Calculated properties

[r2SCAN] EuBe₂P₂ (P3̄m1): 5d orbital population per Eu atom (occupied states) = 1.7, 4f orbital population per Eu atom (occupied states) = 6.8, centroid of the occupied Eu 4f PDOS (EF = 0) = -0.36 eV, 3p orbital population per P atom (occupied states) = 3.7, centroid of the occupied P 3p PDOS (EF = 0) = -3.63 eV
[r2SCAN+rVV10] Y₂TiTe₄ (C2/m): 4d orbital population per Y atom (occupied states) = 1.9, 3d orbital population per Ti atom (occupied states) = 2.8, normalized first moment of the occupied Ti 3d projected density of states about the VBM = -1.55 eV, 5s orbital population per Te atom (occupied states) = 1.7, normalized first moment of the occupied Te 5s projected density of states about the VBM = -11.41 eV, 5p orbital population per Te atom (occupied states) = 4.6
[r2SCAN] AuIrS₂ (C2/c): 5d orbital population per Au atom (occupied states) = 9.6, normalized first moment of the occupied Au 5d projected density of states about the VBM = -3.49 eV, 5d orbital population per Ir atom (occupied states) = 7.6, normalized first moment of the occupied Ir 5d projected density of states about the VBM = -2.95 eV, 3p orbital population per S atom (occupied states) = 4.4, normalized first moment of the occupied S 3p projected density of states about the VBM = -4.67 eV
[r2SCAN+rVV10] C₁₅H₁₈N₄O₃ (P2₁): 2p orbital population per C atom (occupied states) = 2.8, normalized first moment of the occupied C 2p projected density of states about the VBM = -5.50 eV, 1s orbital population per H atom (occupied states) = 0.7, normalized first moment of the occupied H 1s projected density of states about the VBM = -5.61 eV, 2p orbital population per O atom (occupied states) = 4.3, normalized first moment of the occupied O 2p projected density of states about the VBM = -4.17 eV
[r2SCAN+rVV10] RbNaZrTe₃ (C2/c): 4p orbital population per Rb atom (occupied states) = 6.0, normalized first moment of the occupied Rb 4p projected density of states about the VBM = -11.23 eV, 4d orbital population per Zr atom (occupied states) = 2.8, 5s orbital population per Te atom (occupied states) = 1.8, normalized first moment of the occupied Te 5s projected density of states about the VBM = -10.37 eV, 5p orbital population per Te atom (occupied states) = 4.8
[r2SCAN+rVV10] C₁₆H₂₄N₆O₂₂ (P1̄): 2p orbital population per N atom (occupied states) = 3.5, normalized first moment of the occupied N 2p projected density of states about the VBM = -5.35 eV
[r2SCAN+rVV10] RuSb₂Te (Immm): 5s orbital population per Te atom (occupied states) = 1.8, centroid of the occupied Te 5s PDOS (EF = 0) = -12.20 eV, 5p orbital population per Te atom (occupied states) = 3.9, centroid of the occupied Te 5p PDOS (EF = 0) = -4.02 eV
[r2SCAN] Li₃P₁₁ (Cm): 3p orbital population per P atom (occupied states) = 3.5, normalized first moment of the occupied P 3p projected density of states about the VBM = -3.79 eV
[r2SCAN] CrNi₆In (P4/mmm): 3d orbital population per Cr atom (occupied states) = 5.1, centroid of the occupied Cr 3d PDOS (EF = 0) = -2.53 eV, 3d orbital population per Ni atom (occupied states) = 8.9, centroid of the occupied Ni 3d PDOS (EF = 0) = -1.93 eV, 5s orbital population per In atom (occupied states) = 1.3, centroid of the occupied In 5s PDOS (EF = 0) = -6.82 eV
[r2SCAN] La₆Ga₂N (C2/m): 5d orbital population per La atom (occupied states) = 2.0, centroid of the occupied La 5d PDOS (EF = 0) = -1.43 eV, 4f orbital population per La atom (occupied states) = 0.2, centroid of the occupied La 4f PDOS (EF = 0) = -1.29 eV, 4s orbital population per Ga atom (occupied states) = 1.3, centroid of the occupied Ga 4s PDOS (EF = 0) = -5.73 eV
[r2SCAN+rVV10] C₁₄H₁₂Br₂CdN₄S₂ (P1̄): 1s orbital population per H atom (occupied states) = 0.6, normalized first moment of the occupied H 1s projected density of states about the VBM = -6.61 eV, 3p orbital population per S atom (occupied states) = 4.4, normalized first moment of the occupied S 3p projected density of states about the VBM = -1.89 eV, 4p orbital population per Br atom (occupied states) = 5.7, normalized first moment of the occupied Br 4p projected density of states about the VBM = -1.35 eV
[r2SCAN+rVV10] C₂₈H₂₂Ag₂Cl₂O₈ (P1̄): 4d orbital population per Ag atom (occupied states) = 9.8, normalized first moment of the occupied Ag 4d projected density of states about the VBM = -2.87 eV, 1s orbital population per H atom (occupied states) = 0.7, normalized first moment of the occupied H 1s projected density of states about the VBM = -6.28 eV, 2p orbital population per C atom (occupied states) = 2.9, normalized first moment of the occupied C 2p projected density of states about the VBM = -5.21 eV
[r2SCAN] LaIrPdSn2 (P4/nmm): 5d orbital population per La atom (occupied states) = 2.0, centroid of the occupied La 5d PDOS (EF = 0) = -2.29 eV, 4f orbital population per La atom (occupied states) = 0.2, centroid of the occupied La 4f PDOS (EF = 0) = -1.67 eV, 5d orbital population per Ir atom (occupied states) = 8.2, centroid of the occupied Ir 5d PDOS (EF = 0) = -2.49 eV
[r2SCAN] BaRh₆Ga₁₂ (R3̄m): 4p orbital population per Ga atom (occupied states) = 2.0, centroid of the occupied Ga 4p PDOS (EF = 0) = -3.60 eV
[r2SCAN] TiNbNi (Fmmm): 3d orbital population per Ti atom (occupied states) = 2.8, centroid of the occupied Ti 3d PDOS (EF = 0) = -1.60 eV, 4d orbital population per Nb atom (occupied states) = 4.4, centroid of the occupied Nb 4d PDOS (EF = 0) = -2.03 eV, 3d orbital population per Ni atom (occupied states) = 8.7, centroid of the occupied Ni 3d PDOS (EF = 0) = -2.67 eV
[r2SCAN+rVV10] AcInSn₂Br₈ (P1̄): 5s orbital population per In atom (occupied states) = 1.9, normalized first moment of the occupied In 5s projected density of states about the VBM = -2.28 eV, 5p orbital population per In atom (occupied states) = 0.8, 6d orbital population per Ac atom (occupied states) = 1.6, 5f orbital population per Ac atom (occupied states) = 0.4, normalized first moment of the occupied Ac 5f projected density of states about the VBM = -2.35 eV
[r2SCAN] AgAu₈Zn₆ (R3̄): 4d orbital population per Ag atom (occupied states) = 9.9, centroid of the occupied Ag 4d PDOS (EF = 0) = -4.98 eV, 5d orbital population per Au atom (occupied states) = 9.8, centroid of the occupied Au 5d PDOS (EF = 0) = -4.65 eV, 3d orbital population per Zn atom (occupied states) = 10, centroid of the occupied Zn 3d PDOS (EF = 0) = -7.69 eV
[r2SCAN+U] Na4GaCr3O8 (R-3m): 2p orbital population per O atom (occupied states) = 5.1, normalized first moment of the occupied O 2p projected density of states about the VBM = -3.12 eV
[r2SCAN] Sr₄MgTi₃O₁₂ (Im3̄m): 3d orbital population per Ti atom (occupied states) = 2.0, centroid of the occupied Ti 3d PDOS (EF = 0) = -3.12 eV, 2p orbital population per O atom (occupied states) = 5.1, centroid of the occupied O 2p PDOS (EF = 0) = -1.98 eV
[r2SCAN] Ti₃Cu₂Au₂ (I4/mmm): 3d orbital population per Ti atom (occupied states) = 2.9, centroid of the occupied Ti 3d PDOS (EF = 0) = -1.65 eV, 3d orbital population per Cu atom (occupied states) = 9.7, centroid of the occupied Cu 3d PDOS (EF = 0) = -3.27 eV, 5d orbital population per Au atom (occupied states) = 9.6, centroid of the occupied Au 5d PDOS (EF = 0) = -5.44 eV
[r2SCAN] Sc₆Ge₅ (Ibam): 3d orbital population per Sc atom (occupied states) = 1.8, centroid of the occupied Sc 3d PDOS (EF = 0) = -1.66 eV, 4s orbital population per Ge atom (occupied states) = 1.4, centroid of the occupied Ge 4s PDOS (EF = 0) = -8.27 eV, 4p orbital population per Ge atom (occupied states) = 3.2, centroid of the occupied Ge 4p PDOS (EF = 0) = -2.13 eV
[r2SCAN] LaCuAl (C2/m): 3p orbital population per Al atom (occupied states) = 2.3, centroid of the occupied Al 3p PDOS (EF = 0) = -2.12 eV
[r2SCAN] Y₃Mg₃PtCuGa (P6̄): 4d orbital population per Y atom (occupied states) = 2.2, centroid of the occupied Y 4d PDOS (EF = 0) = -1.89 eV, 5d orbital population per Pt atom (occupied states) = 9.1, centroid of the occupied Pt 5d PDOS (EF = 0) = -3.54 eV, 3d orbital population per Cu atom (occupied states) = 9.8, centroid of the occupied Cu 3d PDOS (EF = 0) = -3.09 eV
[r2SCAN] Sc₅Pt₉Si₇ (P6̄): 3d orbital population per Sc atom (occupied states) = 1.9, centroid of the occupied Sc 3d PDOS (EF = 0) = -2.51 eV, 5d orbital population per Pt atom (occupied states) = 9.0, centroid of the occupied Pt 5d PDOS (EF = 0) = -4.42 eV, 3p orbital population per Si atom (occupied states) = 3.0, centroid of the occupied Si 3p PDOS (EF = 0) = -4.29 eV